Simulation summary

1. orthorhombic RbHfF5 (space group Cmce): r2SCAN with HSE06 band edges (remark: only lower bounds) EC − EF at the n-type dopability limit 1.34 eV
2. monoclinic MgP4 (space group P2_1/c), Mg vacancy migration, ion charge: 2, path: the easiest: r2SCAN on a learned potential's paths migration energy 1.84 eV
3. (010) monoclinic Zn3TeSe2 surface (space group Cc), ZnTeSe-terminated, with Zn beneath: r2SCAN+rVV10 outward shift δz of outer Te atoms with respect to mid-slab 0.27 angstrom, outward shift δz of outer Se atoms with respect to mid-slab 0.12 angstrom, outward shift δz of outer Zn atoms with respect to mid-slab -0.54 angstrom
4. CdZn3Se4 (space group P-43m), Cd vacancy: r2SCAN with HSE06 band edges (remark: further charges may be stable) (0/+2) transition level above the valence band 0.28 eV, (0/+2) transition level below the conduction band 1.82 eV, (-2/-1) double acceptor level above the valence band 1.01 eV, (-2/-1) double acceptor level below the conduction band 1.08 eV
5. (110) B1 LaSe surface, LaSe-terminated, with LaSe beneath: r2SCAN+rVV10 work function 2.35 eV
6. (110) monoclinic YCrO4F surface (space group C2/m), terminated by half a plane of O, with half a plane of O and Cr beneath: DFT-r2SCAN ESS − EV (filled surface states) 0.46 eV, isotropic part of the surface stress tensor (positive for tension) 1.4 N/m
7. (110) cubic WMo surface (space group Fd-3m), WMo-terminated, with WMo beneath: DFT-r2SCAN work function 4.71 eV
8. cubic Zn8TeSe7 (space group F-43m), Li-on-Zn substitution (Li_Zn), site 16e at 0.62 0.62 0.62: r2SCAN with HSE06 band edges acceptor ionization energy (-1/0) 0.10 eV, (-1/0) acceptor level below the conduction band 2.02 eV